At the r²SCAN+rVV10 level, C6H16F4N2Si (No. 4) shows an average Bader volume of N of 8.4 Å^3, an average Bader volume of H of 6.1 Å^3, an average Bader volume of Si of 2.6 Å^3, an average Bader volume of C of 8.2 Å^3 and an average Bader volume of F of 14.7 Å^3.